{"formula": "B6P2AsSb3", "sg": "P3m1", "case": "-1.6% (10-10) biaxial strain", "xc": "HISS", "volume per atom [Å^3/atom]": 14.4}
{"formula": "intermetallic TiMnIrSn", "sg": "F-43m", "xc": "LDA", "ΔE_f [eV/atom]": -0.42}
{"formula": "RbAgCdTe2", "sg": "I-4m2", "xc": "r2SCAN", "directional harmonic mean hole mass ⟨1/m_h*⟩⁻¹ [m0]": 0.950}
{"formula": "Zr3C2As", "sg": "P6_3/mmc", "xc": "PBEsol", "volume per atom [Å^3/atom]": 14.9}
{"formula": "intermetallic Ta3Ir6Cu2Au", "sg": "Immm", "xc": "optB88-vdW", "remark": "doubtful: it includes the strain energy of another functional's geometry", "mixing energy relative to TaIr2Cu and TaIr2Au in the I4/mmm structure [meV per atom]": 1.252}
{"formula": "SrAl2S4 (strontium thioaluminate)", "sg": "I422", "xc": "HSE06", "calculated VBM–CBM gap [eV]": 4.95}
{"formula": "MgSc2GeO6", "sg": "P-3m1", "case": "+1.6% equibiaxial strain in (0001), other strain components zero", "xc": "SevenNet-l3i5 (machine-learned potential)", "E_strained − E_unstrained [meV per atom]": 5.921, "half-trace of the in-plane stress tensor (compression negative) [GPa]": 4.556}
{"formula": "beta-WB", "sg": "Cmcm", "case": "+1.2% uniaxial strain along [010]", "xc": "PET-OMat-S (machine-learned potential)", "lowest optical phonon frequency at Γ (imaginary shown as negative) [cm⁻¹]": 148.6}
{"formula": "intermetallic Ca4AuGa", "sg": "P4/mmm", "xc": "r²SCAN+SOC", "volume per atom [Å^3/atom]": 29.9}
{"formula": "AlSe (aluminum monoselenide)", "sg": "C2/m", "xc": "HSE06+D3(BJ)", "calculated VBM–CBM gap [eV]": 1.99}
{"formula": "intermetallic Hf2ZrRh", "sg": "P4/mmm", "xc": "LDA", "remark": "doubtful: it includes the strain energy of another functional's geometry", "ΔE_f [eV/atom]": -0.44}
{"formula": "Sc2HfN (scandium hafnium nitride)", "sg": "Immm", "xc": "PBEsol", "volume per atom [Å^3/atom]": 17.5}
{"formula": "Li2HfCl6 (lithium hafnium chloride)", "sg": "R-3", "xc": "HSE06+D3", "remark": "without LO-TO splitting", "ω_max(Γ) [cm⁻¹]": 334}
{"formula": "ordered Zr0.5Ti0.5Te2", "sg": "P2/m", "case": "sheared by +3.6% between the [010] and [100] axes", "xc": "HSE06+D3(BJ)", "lowest optical phonon frequency at Γ (imaginary shown as negative) [cm⁻¹]": 72.34}
{"formula": "Sc4GeSe2S", "sg": "P2/m", "xc": "optPBE-vdW", "volume per atom [Å^3/atom]": 20.3}
{"formula": "RaAl2Br6 (radium aluminum bromide)", "sg": "R3", "xc": "HSEsol", "calculated VBM–CBM gap [eV]": 4.24}